compound & symmetry & functional & remark & energy of formation [eV/atom] \\
\hline
Cr3MnGa2 & P4mm & DFT-LDA & - & -0.11 \\
NiAlF₆ & C2/m, #12 & r2SCAN+rVV10 & - & -2.83 \\
La3TaO7 & C2221 & HSE & - & -3.49 \\
ordered Cs₀.₅Rb₀.₅NaCdO₂ & Cm, #8 & MACE-MPA-0 (machine-learned potential) & - & -1.25 \\
ordered Cd₀.₂₅Zn₀.₇₅Se₀.₂₅Te₀.₂₅S₀.₅ & Pmm2, #25 & HSE & - & -0.79 \\
ordered In₀.₇₅Ga₀.₂₅Sb₀.₂₅P₀.₂₅As₀.₅ & Cm, #8 & DFT-LDA & doubtful: it includes the strain energy of another functional's geometry & -0.14 \\
CaAuAg₃ & I4mm, #107 & PET-OMat-S (machine-learned potential) & - & -0.28 \\
CaSnWO₆ & P312, #149 & DFT-LDA & - & -2.57 \\
LiBiTi₂O₆ & P4mm, #99 & r2SCAN+D3(BJ)-ATM & - & -2.67 \\
Zn₄SnTe₅ & R3̄m, #166 & DFT-LDA & doubtful: it includes the strain energy of another functional's geometry & -0.16 \\
filled beta-cristobalite-type CsTaN₂ & Fd3̄m, #227 & GGA-PBEsol & - & -0.97 \\
Nb₄Ir & I4/m, #87 & PET-OMat-S (machine-learned potential) & - & -0.24 \\
Sc₂Co₃Ir & R3̄m, #166 & DFT-LDA & doubtful: it includes the strain energy of another functional's geometry & -0.58 \\
Pt₃Au₂ & P3̄m1, #164 & r²SCAN & - & 0.05 \\
InCuSb₂ & Cmmm, #65 & GGA-PBEsol & - & 0.08 \\
Cs₂ZnCl₃F₂ & Amm2, #38 & r²SCAN & - & -1.97 \\